Computed values

At the PBEsol level, LaYbSb in I4/mmm shows a PBEsol gap of the bands other than f, at the valence in the Hubbard-I limit of 0.0 eV.
At the r²SCAN+U level, Cs2CrCl5 in P4/mmm shows a volume of 33.7 Å³ per atom.
At the r²SCAN level, Li2MgZnSb2 in P-4m2 shows a volume of 22.8 Å³ per atom.
At the r²SCAN level, NbCrSi in P-62m shows a shear modulus of 113.2 GPa and a Young's modulus of 279 GPa.
According to PBE, KPb2 in I4/mcm has a density of 5.94 g/cm³, an energy above competing phases of 179 meV/atom, a cohesive energy of 2.26 eV/atom and a states at Fermi level of 0.64 per eV per atom.
According to PBE, CeB3C3 in Pm-3n has a formation energy of -0.06 eV per atom.
According to HSE06, rutile-type ZrO2 in P4_2/mnm has a formation energy of -3.55 eV per atom. As measured, ZrO2 (phase not stated) has a formation enthalpy of -1095 kJ/mol (298 K).
At the r²SCAN level, U3Bi2N2 in I4/mmm shows a calculated band gap of 0.00 eV.
According to r²SCAN, Li2MnFe2O5 in P1 has a lead of parallel spins over the best other order of -395 meV per magnetic atom.
According to r²SCAN+U, Cs2NiF6 in Fm-3m has a density of 4.14 g/cm³ and an energy above competing phases of -108 meV/atom.
According to r²SCAN, PaCoAsH2 in P-6m2 has a largest atomic moment of 0.44 μB, a magnetisation of 0.00 T, a size of the spin polarisation at Fermi level of 0.0 % and a lead of parallel spins over the best other order of -7 meV per magnetic atom.
At the HSE06 level, CaMg4O5 in C2/m shows a calculated band gap of 6.09 eV.